Simulation summary

formula  system  functional  remark  V_top − V_bottom (mean electrostatic potential at each layer's atoms) [mV]
antiparallel MgCl2 homobilayer with the stacking sequence AbC AcB  sites lettered from the bottom, anions in capitals  rev-vdW-DF2 with spin-orbit coupling  not checked against measurements  -9.0